First-principles data

(2 1 0) ordered Mg0.5Zn0.5Ag surface (Fm-3m) by r2SCAN+rVV10 → work function Φ 4.1 eV
(1 0 3) YWC2 surface (Pnma) by PBEsol → work function Φ 3.5 eV
D022 VAl3 (I4/mmm), (101) surface by r²SCAN → work function Φ 4.4 eV
(10-10) Tb6FeBi2 surface (P-62m) by r²SCAN → work function Φ 3.1 eV
(0 2 1) Ni3B surface (Pnma), spin-restricted by r²SCAN → work function Φ 5.0 eV
(0 2 1) C49-TiSi2 surface by r2SCAN+rVV10 → work function Φ 4.9 eV; vs measured: TiSi2 (Fddd): work function 4.1 eV
(0 1 0) Sc2Zr3N4 surface (C2/m) by r²SCAN → work function Φ 2.6 eV
(10-11) hexagonal close-packed Al surface by r²SCAN → work function Φ 4.2 eV; vs measured: Al (phase not stated): work function 4.2 eV (average over surfaces)
(11-20) YbMo6S8 surface (R-3) by r²SCAN → work function Φ 5.2 eV
Pa5Sc3 (P4/mmm), (104) surface by r²SCAN → work function Φ 3.5 eV
(2 1 1) MnGa4 surface (Im-3m) by r²SCAN → work function Φ 4.4 eV
(2 2 1) Y3AlO surface (Pm-3m) by r2SCAN+rVV10 → work function Φ 3.0 eV
(1 0 0) ScCu4Ag surface (F-43m) by r²SCAN → work function Φ 4.3 eV
(0001) ZrFe3Ge2 surface (P63/mmc) by r²SCAN → work function Φ 2.6 eV
(1 0 1) Zr5Ge4 surface (Pnma) by r²SCAN → work function Φ 4.0 eV
L12 PdCu3 (Pm-3m), (211) surface by r²SCAN → work function Φ 4.6 eV
(1 1 2) Hf2Ga surface (I4/mcm) by r²SCAN → work function Φ 3.6 eV
(1 1 0) ScNbN2 surface (P4/mmm) by r2SCAN+rVV10 → work function Φ 2.4 eV
Zr3O (R32), (10-10) surface by r²SCAN → work function Φ 3.1 eV
(1 5 0) Ti4InN surface (Cmcm) by r²SCAN → work function Φ 4.3 eV
(1 1 1) Zr3PbC surface (Pm-3m) by r²SCAN → work function Φ 3.8 eV
(1 2 0) TaNb4Sb4 surface (I4/m) by r²SCAN → work function Φ 4.7 eV
(1 1 0) TbMgGa3 surface (I-4m2) by r²SCAN → work function Φ 3.9 eV
(3 1 0) Dy2Ir2Sn surface (P4/mbm) by r²SCAN → work function Φ 3.6 eV